First-principles data

Within RPBE//r²SCAN+rVV10, the etch step *SnF + *O + HF(g) + HF(g) → *SnF-F + *O-H + HF(g) (HF splitting its H-F bond over SnF and O, with a second HF as the proton's relay) on fluorinated rutile SnO2(110), with 4.7 terminal F and 4.7 bridging F per nm² (1.29 nm² slab model) (remark: not checked against measurements; a higher saddle may lie on the way; other bonds change too; sensitive to the slab's thickness; the product isn't quite the equation's; the saddle covers only a later part of the step; the saddle covers only part of the step) is found to have a transition-state energy relative to the adsorbed products of 0.09 eV. Within transition-state theory on rev-vdW-DF2//r²SCAN+rVV10, dicarbonyl(cyclopentadienyl)(ethyl)ruthenium adsorbed on hydroxylated monoclinic ZrO2(-111), with 4.5 bridging OH per nm² (1.33 nm² cell) (remark: not checked against measurements) is found to have an activation energy for molecular desorption from the Arrhenius equation at 250 °C of 0.60 eV, a log10[k_des,mol (s⁻¹)] at 150 °C of 11.6 and a log10[k_des,mol (s⁻¹)] at 250 °C of 12.9. Within DFT-HSE06, Al on the Y site in cubic Y2O3 (energetically preferred configuration in each charge state) (remark: not checked against measurements) is found to have a relaxation volume of the defect with charge 0 of -13.0 Å^3, a (dE_f/dε_∥)_min over orientations, (001) biaxial strain, tension positive, q = 0 of 94 meV/%, a (dE_f/dε_∥)_max over orientations, (001) biaxial strain, tension positive, q = 0 of 138 meV/%, a lowest slope of formation energy vs. tensile strain among defect orientations, uniaxial stress along [110], charge 0 of 10 meV/% and a highest slope of formation energy vs. tensile strain among defect orientations, uniaxial stress along [110], charge 0 of 66 meV/%. Within r²SCAN+rVV10, a shorted FeCAP made of (001)-oriented Pca21 HfO2 and (111)-oriented, nitrogen-terminated NbN electrodes (8 cation layers, rock-salt NbN strained to match the film, abrupt interfaces, single domain, polarization referenced to cubic fluorite) (remark: not checked against measurements; an electrode reconstructed) is found to have an out-of-plane polarization Pz of the film's central structure, evaluated at zero field with cubic fluorite as the reference of 65.4 μC/cm2, an electric flux density D at mid-thickness of the film of 68.0 μC/cm2 and an out-of-plane strain at the film center relative to bulk with the same in-plane lattice parameters of -0.6 %. Within DLPNO-CCSD(T)/CBS//B3LYP-D4 plus ωB97M-V/SMD solvation with no outer waters, the aqueous half-reaction [SnF2(OH)4]²⁻ + 2 H⁺ + 2 e⁻ ⇌ [SnF2(OH)2]²⁻ + 2 H2O (remark: the same calculation in ωB97M-V/SMD missed its lab check; the method's mean absolute error on like measurements is 0.29 V) is found to have a standard potential E° vs. SHE of -0.16 V. the dissociation of adsorbed CHNH into adsorbed HCN and H on Mo(321) was studied in rev-vdW-DF2 (remark: this method missed its lab check), where its activation barrier relative to the adsorbed reactant equals 1.13 eV. Interstitial H in 2H-WSe2 (P63/mmc) (2H polytype, at the measured lattice, charge +1, atom: Se with 3 W at 2.53 to 2.55 Å, 2.6 Å from the defect) was studied in r²SCAN ΔSCF (remark: such values missed their lab check, which had only other elements), where its ΔEB(Se 3d) relative to the perfect crystal equals 0.46 eV, its initial-state term of ΔEB(Se 3d) (defective minus perfect crystal) equals 0.50 eV and its final-state contribution to the Se 3d core-level shift relative to the perfect crystal equals -0.04 eV. Within harmonic transition-state theory on rev-vdW-DF2, the reaction cyclo[CH(SiI)CHCHCHCH]* → cyclo[CH(Si)CHCHCHCH]* + I* on Si-terminated TiSi(210) (axes b < c < a) (remark: this method missed its lab check on barriers) is found to have a log10(kf/s⁻¹) at 200 °C of 4.8, a log10(kf/s⁻¹) at 300 °C of 6.0, a log10(kf/s⁻¹) at 400 °C of 6.8 and a log10(k_rev/s⁻¹) at 300 °C, per site at unit coverages of 7.5. Within DFT-r2SCAN, an O atom (bonded to 2 In and 1 Ga; 2.85 Å from the defect) at an O vacancy holding one H (charge +1; as H on metal; the missing O was bonded to 2 In and 1 Ga; nearest metals Ga at 1.8 Å, In at 2.3 Å, In at 2.4 Å, Ga at 3.3 Å and In at 3.4 Å) in low-density a-InGaZnO4 (ρ = 5.24 g/cm³) (remark: such values missed their lab check; a learned potential made the glass) is found to have an oxygen-17 quadrupolar coupling C_Q of 5.00 MHz and a η (EFG) of 0.56. an isolated pair of neutral C and Mn atoms (lowest electronic state found, head-on collision, by centre-of-mass energy) was studied in scalar-relativistic ωB97M-V (remark: not checked against measurements), where its r_min at 1000 eV equals 0.3328 Å and its r_min at 3000 eV equals 0.2055 Å. Within DFT-r2SCAN, wz-AlN with Zr and compensating vacancies on 18.8% and 6.25% of the cation lattice sites, respectively (zero pressure, one Al36Zr9N48 SQS) (remark: the same calculation in r2SCAN+rVV10 missed its lab check) is found to have a thickness-extensional coupling factor squared, k_t² of 8.4 %. Within r²SCAN+rVV10, the reaction Ru(tmm)(CO)3 → Ru(tmm)(CO)2* + CO (Ru(tmm)(CO)3 = tricarbonyl(trimethylenemethane)ruthenium) at a full inhibitor layer of HCOOH (bound by HCOOH + NH2* → CHO2* + NH3; 4.3 per nm²), less one molecule per cell, on amorphous Si3N4 with 4.3 NH2 and 4.3 NH per 100 Å² of surface (slab cell with a surface area of 1.16 nm²) (remark: not checked against measurements; an unconfirmed saddle; its edge-sharing tetrahedra may be unusually reactive; one patch of a glass that a learned potential made; the slab has a lower form) is found to have an energy of the transition state with respect to the separated reactants of 1.05 eV, a transition-state energy relative to the adsorbed state of 1.71 eV and a ΔETS, inhibited minus uninhibited surface, each at its best site of 0.13 eV. halite-structured Al0.67Sc0.33N with a cation-site Ti occupancy of 2.08% and an anion-site C occupancy of 2.08% (zero pressure, one Al31Sc16TiCN47 SQS) was studied in DFT-PBEsol (remark: the same calculation in r2SCAN+rVV10 missed its lab check), where its ΔE vs. wurtzite (B4) equals 18.3 meV per formula unit. Within r²SCAN+rVV10, InMe3 adsorbed on fluorinated bixbyite In2O3(111), with 3.4 bridging F per nm² (coverage 0.56 per nm², intact) (remark: partly dissociated, with a bond stretched by over 18%; at best metastable, as a reacted form is lower in r2SCAN+rVV10; a bond of the surface opens) is found to have a Q_Bader(adsorbate), net of 0.35 e and an E_vac(after adsorption) − E_vac(before adsorption) of -0.86 eV. Within rev-vdW-DF2//r²SCAN+rVV10, MeOH adsorbed on bare α-MoO3(010) (non-dissociative adsorption, θ = 0.77 nm⁻²) is found to have an adsorption energy E_ads (negative = exothermic) of -0.30 eV. Within harmonic transition-state theory on r²SCAN+rVV10//rev-vdW-DF2, the conversion of surface-bound Me-amd and CH3CH2OH into surface-bound HMe-amd and CH3CH2O on ruthenium (0001) (HMe-amd: N,N'-dimethylacetamidine, Me-amd: N,N'-dimethylacetamidinate) (remark: the same calculation in rev-vdW-DF2 missed its lab check on barriers) is found to have a log10 of the forward reaction rate per site in s⁻¹ at unit coverages and 200 °C of 10.0, a log10 of the forward reaction rate per site in s⁻¹ at unit coverages and 300 °C of 10.3, a log10 of the forward reaction rate per site in s⁻¹ at unit coverages and 400 °C of 10.5 and a log10(k_rev/s⁻¹) at 300 °C, per site at unit coverages of 8.5. Within DFT-PBEsol, wz-Al0.67Sc0.33N with Hf and compensating vacancies on 6.25% and 2.08% of the cation lattice sites, respectively (cell relaxed to zero stress, single Al28Sc16Hf3N48 SQS, all units switched together via the layered hexagonal phase) (remark: not checked against measurements) is found to have a ΔEsw (switching barrier) of 31.0 meV per formula unit, an end-point energy difference of the switching path (final minus initial) at fixed dopant arrangement of 4.3 meV per formula unit and a switched charge density along c divided by two (Ps) of 88.5 μC/cm2. Within r²SCAN+rVV10, a ferroelectric o-phase (Pca21) Hf0.5Zr0.5O2 (001) layer between two grounded Mo (110) contacts (8 cation planes thick, ordered alloy, bcc Mo strained to fit the film, abrupt single-domain model, polarization counted from cubic fluorite, polarized from bottom to top, with one O vacancy between cation planes 6 and 7 from the bottom, on a site that is fourfold in the bulk, one per 79 Å², neutral cell, planes counted from the interface that the polarization points away from) (remark: not checked against measurements) is found to have an average Bader charge of the cations in cation plane 1 of 2.44 e, an average Bader charge of the cations in cation plane 2 of 2.67 e, an average Bader charge of the cations in cation plane 3 of 2.67 e, an average Bader charge of the cations in cation plane 4 of 2.67 e, an average Bader charge of the cations in cation plane 5 of 2.67 e and an average Bader charge of the cations in cation plane 6 of 2.59 e. Within PBE0-D3(BJ)//ωB97X-D3(BJ), the gas-phase oxidative addition Rh(acac)(CO) + H2O → RhH(acac)(OH)(CO) (acac: acetylacetonate) (remark: the same calculation in ωB97M-V missed its lab check on activation energies) is found to have a 298 K activation enthalpy for the singlet channel measured from the separated-reactant asymptote of 9.3 kJ/mol. substitutional Cl on the Ni site at the Σ5(210)[001] symmetric tilt grain boundary of CsCl-type NiAl (solute coverage of 2.73 nm⁻²) was studied in DFT-r2SCAN (remark: the solute changed the boundary's structure), where its minimum Cl-Al internuclear distance equals 2.27 Å, its minimum Cl-Ni internuclear distance equals 2.76 Å, its Cl solute Bader net charge equals -1.10 e and its increase in normal expansion over the pure, solute-free grain boundary equals 0.38 Å. HfO2:Sb (Pca2₁, 18.8% cation-site substitution, 4.69% of O sites vacant for charge balance) (zero pressure, one Hf26Sb6O61 SQS) was studied in DFT-PBEsol (remark: not checked against measurements), where its a lattice parameter equals 5.308 Å, its b-axis length equals 5.065 Å and its unit-cell edge c equals 5.104 Å. The reaction [C2H2N3]* + Hf(NMe2)4 → NMe2* + [C2H2N3]Hf(NMe2)3 (Hf(NMe2)4 = tetrakis(dimethylamido)hafnium) at a full inhibitor layer of 1,2,4-triazole (bound by triazole + OH* → C2H2N3* + H2O; 3.4 per nm²) on amorphous SiO2 with 4.1×10¹⁴ OH/cm² (slab cell with a surface area of 1.45 nm²) was studied in r²SCAN+rVV10 (remark: not checked against measurements; from a constrained structure, not a true saddle; one patch of a glass that a learned potential made; the slab has a lower form), where its energy of the transition state with respect to the separated reactants equals -0.30 eV and its transition-state energy relative to the adsorbed state equals 0.77 eV. Within DFT-PBEsol, ZrO2:Sc (Pca2₁, 6.25% cation-site substitution, 1.56% of O sites vacant for charge balance) (uniform switching through the tetragonal structure, (001) film, ε_biax = -3%, one quasirandom Zr30Sc2O63 cell) (remark: the same calculation in r2SCAN+rVV10 missed its lab check; real films switch at far lower fields) is found to have an intrinsic Ec from the steepest slope of the path (forward) of 9.4 MV/cm and an Ec,int from the path's maximum slope, backward direction of 9.1 MV/cm. the gas-phase reaction SeMe(OEt) → SeMe + OEt was studied in ωB97M-V//PBE0-D3(BJ) (remark: not checked against measurements), where its bond dissociation energy at 298 K (as an enthalpy) equals 214.2 kJ/mol, its ΔrG (298 K, 1 bar) equals 164 kJ/mol, its ΔrG (500 K, 1 bar) equals 129 kJ/mol and its ΔrG (700 K, 1 bar) equals 93 kJ/mol.